According to HSE06 on r2SCAN geometries, a Ga atom (bonded to 4 O; 3.47 Å from the defect) at interstitial H (charge -1; as a hydroxyl; nearest metals Zn at 2.4 Å, Zn at 2.5 Å, Zn at 2.8 Å, In at 2.9 Å and Ga at 2.9 Å) in amorphous 1:3:2 indium-gallium-zinc oxide (remark: such values missed their lab check; a learned potential made the glass; metals trap two of the electrons, and in HSE06 such forms are almost never as stable as charge +1) has a ⁷¹Ga quadrupole coupling C_Q (eQV_zz/h) of -20.9 MHz.
At the r2SCAN+rVV10 level, Zr-doped wurtzite Al₀.₇₅Sc₀.₂₅N with Zr on 6.25% of cation sites and charge-compensating vacancies on 2.08% of cation sites (zero stress, single Al₃₂Sc₁₂Zr₃N₄₈ SQS, lowest-energy unconstrained switching path found, 48 f.u. reversed) shows a transition-state volume per cation of 22.93 Å3, a transition-state c/a ratio of 1.461 and a computed E_gap (at the transition state) of 2.71 eV.
At the HSE06 + transition-state theory with r2SCAN prefactors level, H_i in a-In-Ga-Zn-O (In:Ga:Zn = 1:2:1) (sample #7, 171 atoms) (remark: a learned potential made the glass; the activation energy is too high, to judge by measurements) shows a log10 of the defect diffusion coefficient in cm²/s at 100 °C, with the Fermi level at the CBM and trapping at charge -1 of -16.9, a log10 of the defect diffusion coefficient in cm²/s at 300 °C, with the Fermi level at the CBM and trapping at charge -1 of -11.5 and a log10 of the defect diffusion coefficient in cm²/s at 400 °C, with the Fermi level at the CBM and trapping at charge -1 of -10.1.
At the transition-state theory on HSE06-D3(BJ)//r2SCAN+rVV10 level, the reaction Ge2H6(g) → Ge2H5* + H* (dissociative adsorption; Ge2H5 goes to the Ge atom and H to the Si atom) at the two atoms of one dimer (bare Si and bare Ge) on Si(001)-(2×1) with all other surface sites capped by H (2.36 nm² supercell) (remark: r2SCAN+rVV10 missed its lab check on barriers) shows a log10 k (s⁻¹) for barrier crossing from the adsorbed state, 800 °C of 11.0 and a log10 k (s⁻¹) for barrier crossing from the adsorbed state, 1000 °C of 11.2.
According to r2SCAN on HSE06 geometries, Al on Hf's site next to interstitial H in monoclinic HfO2 in P21/c (charge -1, spin 1/2, about C1 symmetry, nucleus: O with 4 Hf at 2.13 to 2.24 Å, 3.87 Å from the atom with the most spin) (remark: this charge is never the stable one) has a ¹⁷O quadrupole coupling constant of -0.82 MHz and an atomic spin population (Voronoi partitioning) of 0.044 electrons.
At the scalar-relativistic Hartree-Fock level, an isolated system of one neutral fluorine atom and one neutral vanadium atom (state: lowest found, energy reference: free atoms) (remark: not checked against measurements) shows an interaction potential at an internuclear distance of 0.9 Å of 49.08 eV, an interaction potential at an internuclear distance of 1 Å of 30.36 eV, an interaction potential at an internuclear distance of 1.1 Å of 17.95 eV, an interaction potential at an internuclear distance of 1.2 Å of 9.698 eV, an interaction potential at an internuclear distance of 1.3 Å of 4.298 eV and an interaction potential at an internuclear distance of 1.4 Å of 0.535 eV.
At the HISS level, a Ga dangling bond (backed by two As and one O) with Si in place of the Ga near the interface of Al2O3 on cation-terminated In0.5Ga0.5As(001) (interface 1 (cation-terminated upper (001) face of In₀.₅Ga₀.₅As under Al₂O₃), 0.4 Å into In₀.₅Ga₀.₅As) (remark: one site in one model; the defect moves or rebonds away from this site; the same calculation in HSE06 missed its lab check) shows a Fermi level position above the In₀.₅Ga₀.₅As VBM where the stable charge state changes between +2 and +1 of 0.15 eV and a Fermi level position above the In₀.₅Ga₀.₅As VBM where the stable charge state changes between +1 and 0 of 0.48 eV.
At the harmonic transition-state theory on rev-vdW-DF2 level, the reaction Al(acac)(CH3)2* → Al(acac)(CH3)* + CH3* on Al/Rh-terminated RhAl(110) (acac: acetylacetonate) (remark: this method missed its lab check on barriers; the saddle has no imaginary mode on a rigid slab; an earlier saddle may be higher) shows a log10(kf/s⁻¹) at 200 °C of 11.1, a log10(kf/s⁻¹) at 300 °C of 11.4, a log10(kf/s⁻¹) at 400 °C of 11.5, a 300 °C reverse rate constant per site at unit coverages, log10(k/s⁻¹) of 7.2 and a log10 of the fraction of gas-phase collisions with the surface that lead to reaction at 300 °C of 0.0.
According to a mean-field microkinetic model on optB88-vdW//rev-vdW-DF2 (worse than guessing on published processes), thermal ALD of Al3Sc on Al/Sc-terminated Al3Sc(111) from ScCp2Cl, then Al(CH3)2Cl, then H2 (doses: 10 Pa for 2 s then 100 Pa for 10 s then 100 Pa for 10 s, with 5 s purges) (remark: this model missed its lab check; the model has no sink for the precursor's carbon, so any that stays limits growth; saturation is unsure, as dense layers rebuild the surface; no growth of Al3Sc, with solid ScCl3 favoured; that may be false, as this functional puts deposition too far uphill) has a net Al GPC at 100 °C of 0.00 atoms/nm² and a net Sc GPC at 100 °C of 0.00 atoms/nm².
According to PBEsol, nitrogen atom in an interstitial hole at the Σ5 (310)[001] symmetric tilt coincidence-site-lattice boundary in CsCl-structure NiAl (solute coverage of one atom per 0.78 nm²) (remark: not checked against measurements) has a segregation energy at the most stable site, relative to an interstitial site in bulk NiAl (negative = favourable) of -1.24 eV.
According to r2SCAN, Li on Zn's site next to a vacancy of O in wurtzite ZnO in P63mc (charge -1, atom: Li with 3 O at 1.90 to 1.91 Å, part of the defect) (remark: the vacancy's electrons may be shared out unevenly) has a net Bader charge on Li in the ground state of 0.85 e.
According to ωB97X-D3(BJ), gaseous ZrOBr2⁻ (doublet, anion of: dibromooxozirconium) has a R_Zr–O of 1.758 Å, a Zr–Br interatomic distance (central atom to ligand) of 2.614 Å, a Br–Zr–Br interatomic angle of 129 degrees, a smallest Br–Zr–O bond angle of 115 degrees and a maximum Br-Zr-O angle of 116 degrees.
According to r2SCAN+rVV10, a 5-layer stack of WS2 in AbA BcB CbC BcB CbC stacking (registry given bottom first, anions in caps) (remark: not checked against measurements) has a difference in mean electrostatic potential at the atomic sites (layer 2 minus layer 1, counted from the bottom) of -47.1 mV, a charge transfer (CT) in electrons from lower layer 1 to upper layer 2 of 1.66 ×10¹² cm⁻², a difference in mean electrostatic potential at the atomic sites (layer 3 minus layer 2, counted from the bottom) of -0.3 mV, a charge transfer (CT) in electrons from lower layer 2 to upper layer 3 of -0.02 ×10¹² cm⁻², a difference in mean electrostatic potential at the atomic sites (layer 4 minus layer 3, counted from the bottom) of -0.3 mV and a charge transfer (CT) in electrons from lower layer 3 to upper layer 4 of 0.00 ×10¹² cm⁻².
At the HISS + transition-state theory with a kT/h prefactor level, a-HfO₂/a-In₃GaZn₂O₈ interface with a nearby oxygen vacancy (0.0 Å into the amorphous HfO2 from interface 2, total charge +2, reaction: H in the O vacancy + H on a nearby anion → the vacancy + H2) (remark: one path at one site in one model; the reactants have a lower arrangement; not checked against measurements) shows a log₁₀ of the forward reaction rate (s⁻¹) including zero-point energy at 125 °C of 9.1 and a log₁₀ of the forward reaction rate (s⁻¹) including zero-point energy at 400 °C of 10.9.
At the r2SCAN level, substitutional carbon (C_O) with additional fluorine near the a-Al₂O₃/a-InGaZnO₄ heterointerface (d_int = 1.2 Å (in a-InGaZnO₄, from interface #1)) (remark: one site in one model; shallow levels aren't counted; a nearby site is lower; a lower state of another sort isn't counted; includes a wider rearrangement of the stack) shows a stable defect charge from VBM to CBM of amorphous InGaZnO₄ of 3 e.
At the a collision-limit estimate on ωB97M(2)//PBE0-D3(BJ) level, the gas-phase reaction SbH2Et → SbH2 + Et (remark: not checked against measurements) shows an upper-bound log10 k(p→∞) at 200 °C, with k in s⁻¹ of -6.5, an upper-bound log10 k(p→∞) at 300 °C, with k in s⁻¹ of -2.1 and an upper-bound log10 k(p→∞) at 400 °C, with k in s⁻¹ of 1.0.
According to r2SCAN, an interstitial fluorine atom (Fᵢ) in ordered Hf₀.₅Zr₀.₅O₂ in Pc (ordered phase of the alloy, lowest-energy point on the hopping path) (remark: a rival form or path lies close; not checked against measurements) has a min eig(Pij), elastic dipole tensor, q = -1, EF − E_VBM = 0 (positive for expansion) of 2.3 eV, an elastic dipole tensor, middle principal component, q = -1, EF at VBM, positive if the defect expands the lattice of 7.4 eV and a P_max(q = -1, EF = E_VBM), largest eigenvalue of the elastic dipole tensor (positive = expansion) of 14.6 eV.
At the r2SCAN with semicore states level, an O atom (bonded to 2 Ga and 1 Zn at 1.83 to 1.94 Å) in low-density a-InGaZnO₄ model with ρ = 5.24 g·cm⁻³ (quenched structure 4, no defects) (remark: such values missed their lab check; a learned potential made the glass) shows a ¹⁷O quadrupolar coupling constant C_Q of 4.90 MHz.
At the r2SCAN+rVV10 level, the removal of one surface atom as SiCl(g) on HCl-covered Si(110):H (one H atop each top-layer Si atom, 0.8 adsorbed HCl per nm²) (1.25 nm² supercell) (remark: not checked against measurements; a rebuilt layer, which a real surface needn't reach; an upper bound) shows a removal energy of the most easily removed site found, with surface species providing any ligands of 5.74 eV.
At the PBEsol level, the Σ9 (114)[1-10] symmetric tilt grain boundary in fluorite NiSi2 (remark: not checked against measurements; a lower structure may exist; may depend on the cell's size) shows an ideal work of separation of 2.66 J/m².
At the r2SCAN level, an O vacancy (charge +1; the missing O was bonded to 3 In; nearest metals In at 2.1 Å, In at 2.5 Å, In at 2.6 Å, In at 3.1 Å and In at 3.3 Å) in amorphous ternary oxide containing indium and zinc in a mole ratio of 5 to 1 (remark: not checked against measurements; a learned potential made the glass; it may ionize in a larger cell; this form is never the stable one in HSE06) shows an rms width of the whole ESR spectrum from In, Ga and H hyperfine coupling of 355.2 mT, an rms width of the whole ESR spectrum from In, Ga and H hyperfine coupling with the dominant nucleus omitted of 47.4 mT and a spin delocalization (participation ratio, fraction of the ~170-atom cell) of 0.062.
At the r2SCAN + SOC + Boltzmann transport with a constant mean free path level, Ta₅Ge₃ in I4/mcm (geometry optimized at the r²SCAN level) (remark: not checked against measurements) shows a transverse Lorentz-force magnetoresistance Δρ/ρ (mean over three axes, B × MFP = 100 T nm) of 1.8 %, a transverse Lorentz-force magnetoresistance Δρ/ρ (mean over three axes, B × MFP = 1000 T nm) of 63 %, an ordinary (orbital) longitudinal magnetoresistance averaged over three axes at a field–mean-free-path product of 100 T nm of 0.91 % and an ordinary (orbital) longitudinal magnetoresistance averaged over three axes at a field–mean-free-path product of 1000 T nm of 29 %.
According to HISS, an O vacancy in amorphous In-Zn oxide (In:Zn = 1:2) (remark: a learned potential made the glass; not checked against measurements; leaves out sites that trap nothing; some of its traps are shallow in r2SCAN, and may ionise in a larger cell) has a standard deviation among sites of the thermodynamic charge transition level (+2/0) of 0.40 eV, a transition energy E(+2/0), standard deviation over sites, after any downhill jump in each charge state of 0.32 eV and a σ of ε(+2/0) over sites, both charges on the same site of 0.47 eV.
According to transition-state theory on optB88-vdW//r2SCAN+rVV10 (no better than guessing on published processes), the initial uptake of bis(ethylcyclopentadienyl)ruthenium after the inhibitor butanal (100 Pa; a layer with a one-molecule gap in each cell wherever it stays) on clean Ru(0001) vs. AlN(0001) with 75% of the surface Al atoms terminated by NH₂ and 25% by NH₃ (precursor pressure of 10 Pa) (remark: r2SCAN+rVV10 missed its lab check on sticking probabilities; first steps on ideal surfaces, not a film's selectivity; this approach missed its lab check on selectivity; uptake on AlN is rough; uptake on Ru(0001) may be too high) has a lg of the substrate-to-substrate uptake rate ratio, Ru(0001) divided by AlN, T = 150 °C of 32.4, a lg of the substrate-to-substrate uptake rate ratio, Ru(0001) divided by AlN, T = 250 °C of 27.0 and a lg of the substrate-to-substrate uptake rate ratio, Ru(0001) divided by AlN, T = 350 °C of 23.1.